Relaxed structures from a DFT study of the reaction TaBr5* → TaBr4* + Br* on Al-terminated Al3Ta(110) precovered with 3.6 CH3CH(CH2)CH3 per nm²

They can include metastable forms and reference structures, such as a clean host or a free molecule. Learned potentials proposed many of the starting structures, and made any amorphous part.

A slab (Al66C20H45Ta18), relaxed in rev-vdW-DF2 with the first 48 atoms held:
149
Lattice="10.8783 0 0 -2.7196 12.8247 0 0 0 27.5" pbc="T T F"
Al 1.36 2.138 6
Al 4.079 2.138 6
Al 6.799 2.138 6
Al 9.518 2.138 6
Al -1.36 6.412 6
Al 1.36 6.412 6
Al 4.079 6.412 6
Al 6.799 6.412 6
Al -1.36 10.687 6
Al 1.36 10.687 6
Al 4.079 10.687 6
Al 6.799 10.687 6
Al 0 0 7.36
Ta 2.72 0 7.36
Al 5.439 0 7.36
Ta 8.159 0 7.36
Ta 0 4.275 7.36
Al 2.72 4.275 7.36
Ta 5.439 4.275 7.36
Al 8.159 4.275 7.36
Al 0 8.55 7.36
Ta 2.72 8.55 7.36
Al 5.439 8.55 7.36
Ta 8.159 8.55 7.36
Al 1.36 2.138 8.72
Al 4.079 2.138 8.72
Al 6.799 2.138 8.72
Al 9.518 2.138 8.72
Al -1.36 6.412 8.72
Al 1.36 6.412 8.72
Al 4.079 6.412 8.72
Al 6.799 6.412 8.72
Al -1.36 10.687 8.72
Al 1.36 10.687 8.72
Al 4.079 10.687 8.72
Al 6.799 10.687 8.72
Ta 0 0 10.079
Al 2.72 0 10.079
Ta 5.439 0 10.079
Al 8.159 0 10.079
Al 0 4.275 10.079
Ta 2.72 4.275 10.079
Al 5.439 4.275 10.079
Ta 8.159 4.275 10.079
Ta 0 8.55 10.079
Al 2.72 8.55 10.079
Ta 5.439 8.55 10.079
Al 8.159 8.55 10.079
Al 1.346 2.144 11.368
Al 6.785 2.142 11.366
Al -1.348 6.411 11.374
Al 4.091 6.409 11.365
Al -1.356 10.695 11.396
Al 4.078 10.683 11.372
Al 6.8 10.685 11.406
Al 4.061 2.145 11.503
Al 9.504 2.14 11.492
Al 1.371 6.41 11.506
Al 6.817 6.402 11.49
Al 1.361 10.69 11.502
Ta 5.44 4.278 12.74
Ta 2.776 8.542 12.742
Ta 5.401 12.812 12.734
Ta 2.667 0.016 12.76
Ta -0.013 4.271 12.761
Ta 8.196 8.556 12.763
Al 10.83 0.03 12.958
Al 2.713 4.282 12.996
Al 8.153 4.268 13.046
Al 5.489 8.505 12.981
Al 0.064 8.58 13.034
Al 2.663 12.809 13.027
Al 6.757 2.144 13.957
Al 1.324 2.152 13.97
Al -1.338 6.408 13.969
Al 4.089 6.406 13.967
Al -1.359 10.72 14.006
Al 4.099 10.654 13.961
Al 6.801 10.694 14.041
Al 9.486 2.066 14.345
Al 6.816 6.455 14.339
Al 4.044 2.114 14.364
Al 1.376 6.475 14.383
Al 1.388 10.717 14.403
H 3.963 12.095 16.045
H 5.135 8.616 16.079
H -0.635 8.195 16.206
H 2.249 0.379 16.348
H 10.297 0.693 16.337
C 9.497 1.457 16.286
C 4.003 2.52 16.349
C 6.643 6.267 16.342
H 8.551 0.894 16.398
H 4.361 3.567 16.396
H 8.581 4.055 16.369
C 1.405 6.302 16.403
C 1.517 10.569 16.421
H 6.804 5.186 16.491
H 4.48 6.227 16.46
H 1.898 2.939 16.557
H 1.901 5.327 16.581
H -0.653 5.683 16.633
H 1.941 9.562 16.602
H 4.792 1.917 16.844
H 7.487 6.784 16.835
H 2.086 7.074 16.811
H 0.466 10.515 16.762
C 5.336 6.66 17.038
C 3.747 11.684 17.047
C 2.683 2.391 17.128
C 5.141 8.173 17.089
H 4.237 10.701 17.134
H 1.827 12.589 17.094
C 0.068 6.343 17.163
C -0.52 7.754 17.21
C 2.218 0.943 17.296
H -0.288 2.99 17.337
C 8.51 3.508 17.324
C 2.246 11.593 17.306
C 9.619 2.466 17.428
H 7.519 3.019 17.357
H 4.19 8.437 17.579
H 1.191 0.905 17.683
H -1.511 7.758 17.692
H 5.961 8.645 17.658
H 0.14 8.419 17.789
H 4.237 12.359 17.769
H 2.858 0.422 18.023
H 8.546 4.246 18.14
H 3.007 4.125 18.43
H 5.366 4.972 18.428
C 5.256 6.066 18.449
C 2.789 3.05 18.508
H 0.546 4.762 18.601
C 0.212 5.808 18.592
C 9.563 1.784 18.802
C 1.997 11.282 18.789
H 10.328 1 18.905
H 8.579 1.309 18.948
H 4.298 6.309 18.936
H 0.92 11.236 19.014
H 3.605 2.58 19.082
H 1.859 2.928 19.087
H -0.743 5.869 19.14
H 0.957 6.404 19.147
H 6.068 6.474 19.074
H 2.434 10.304 19.053
H 2.453 12.043 19.443
H 9.709 2.512 19.617
